{"compound": "Sn2Co2Cu", "space_group": "Pmma", "system": "aluminum replacing tin (AlSn) (6-fold site), 25% Al-doped", "method": "DFT (PBEsol)", "lattice constant a [Å]": 5.123, "lattice constant b [Å]": 3.981, "lattice constant c [Å]": 7.013, "mean distance from the doped site to its 6 nearest neighbours [Å]": 2.480, "change in volume per atom [%]": -3.770}
{"compound": "YCrO4F", "space_group": "C2/m", "system": "N substituting for O (site 1 of 3), 1 in 16", "method": "HSE06 hybrid DFT", "lattice constant a [Å]": 9.262, "lattice constant b [Å]": 7.137, "lattice constant c [Å]": 6.647, "mean distance from the doped site to its nearest neighbour [Å]": 1.642, "change in volume per atom [%]": 0.733}
{"compound": "VTiGe", "space_group": "Pnma", "method": "r2SCAN meta-GGA", "lattice constant a [Å]": 6.625, "lattice constant b [Å]": 3.380, "lattice constant c [Å]": 8.021, "density [g/cm³]": 6.341, "mean distance to the nearest neighbour [Å]": 2.533, "shortest distance between two atoms [Å]": 2.491}
{"compound": "W4S7Te", "space_group": "Pm", "system": "I substituting for S (site 6 of 7), 1 in 28", "method": "r2SCAN+D3(BJ)", "lattice constant a [Å]": 5.561, "lattice constant b [Å]": 3.223, "lattice constant c [Å]": 12.90, "mean distance from the doped site to its 3 nearest neighbours [Å]": 2.794, "change in volume per atom [%]": 1.609}